Simulation summary

orthorhombic In3Zn3La2 (Pmmm, No. 47)
functional: DFT-r2SCAN
Bader partial charge averaged over La sites: 1.24 e
Bader partial charge averaged over Zn sites: -0.42 e
Bader partial charge averaged over In sites: -0.41 e

orthorhombic CuNi3Ge2 (Imma, No. 74)
functional: DFT-r2SCAN
Bader partial charge averaged over Ni sites: -0.13 e
Bader partial charge averaged over Cu sites: 0.10 e
Bader partial charge averaged over Ge sites: 0.14 e

AgBiSn2Se4 (P2/m)
functional: r2SCAN+rVV10
Bader partial charge averaged over Ag sites: 0.39 e
Bader partial charge averaged over Bi sites: 1.04 e
Bader partial charge averaged over Sn sites: 0.94 e
Bader partial charge averaged over Se sites: -0.83 e

MnRuRhSi (F-43m)
functional: DFT-r2SCAN
Bader partial charge averaged over Mn sites: 0.86 e
Bader partial charge averaged over Ru sites: -0.64 e
Bader partial charge averaged over Rh sites: -0.75 e
Bader partial charge averaged over Si sites: 0.53 e

Sc2Ta3C4 (C2/m)
functional: DFT-r2SCAN
Bader partial charge averaged over Sc sites: 1.58 e
Bader partial charge averaged over Ta sites: 1.65 e
Bader partial charge averaged over C sites: -2.02 e

monoclinic Cu2Pt (C2/m, No. 12)
functional: DFT-r2SCAN
Bader partial charge averaged over Pt sites: -0.56 e
Bader partial charge averaged over Cu sites: 0.28 e

tetragonal C4H6AgN3 (I-42d, No. 122)
functional: r2SCAN+rVV10
Bader partial charge averaged over Ag sites: 0.56 e
Bader partial charge averaged over C sites: 0.53 e
Bader partial charge averaged over N sites: -0.97 e
Bader partial charge averaged over H sites: 0.04 e

CsCoPuSe3 (Cmcm)
functional: r2SCAN+rVV10
Bader partial charge averaged over Cs sites: 0.80 e
Bader partial charge averaged over Co sites: 0.67 e
Bader partial charge averaged over Pu sites: 1.73 e
Bader partial charge averaged over Se sites: -1.07 e